Calculated properties

Crystal; Symmetry; System; Method; Remark; Substitution energy E_sub [eV]
ScIn₃S₆; R3, No. 146; point defect As_S (site 2 of 2), 1 in 18; HSE06; doubtful: it includes the strain energy of another functional's geometry; 2.32
ordered Mg₀.₅Zn₁.₅SiO₄; Imm2, No. 44; point defect Li_Mg, 1 in 4; r2SCAN+D3(BJ); -; 2.82
PbO₂; Pnma, No. 62; point defect Li_Pb, 1 in 8; r2SCAN; doubtful; 4.38
ordered W₀.₂₅Mo₀.₇₅S₀.₂₅Se₁.₇₅; Pm, No. 6; point defect Sb_Mo (site 1 of 3), 1 in 12; r2SCAN; doubtful: it includes the strain energy of another functional's geometry; 4.68
In₆GaP₅As₂; Cm, No. 8; point defect Sb_As (site 1 of 2), 1 in 6; SOGGA11; doubtful: it includes the strain energy of another functional's geometry; 0.71
GaAlNP; P4̄m2, No. 115; point defect C_N, 1 in 8; PBEsol; -; 2.39
Hf₃Sn₂S₅Se₅; P3m1, No. 156; point defect Ga_Sn (site 2 of 2), 1 in 6; rVV10; doubtful; 0.41
α-SnS; Pnma, No. 62; point defect Mo_Sn, 1 in 16; r2SCAN+rVV10; doubtful: it includes the strain energy of another functional's geometry; 1.97
tetragonal SrTiO₃; -; point defect Si_O (4-fold site), 1 in 24; HSE06; -; 10.75
double perovskite Sr₂AlNbO₆; -; point defect Ge_Al, 1 in 4; r2SCAN+D3(BJ); doubtful: it includes the strain energy of another functional's geometry; 5.66
W2C; P-31m; Ti substituting for W, 1 in 18; PBEsol; -; -1.82
ordered Mg₀.₇₅Zn₀.₂₅Pt; C2/m, No. 12; point defect Ca_Mg (next to 8 Pt and 4 Zn), 1 in 12; r2SCAN; -; 0.65